Calculated properties

## cubic ZnCu3O4 in No. 221
DFT-PBEsol results
remark: doubtful: the cell and its end members may not have kept one structure
energy of mixing from ZnO and CuO in the Fm-3m structure: 1.396 meV/atom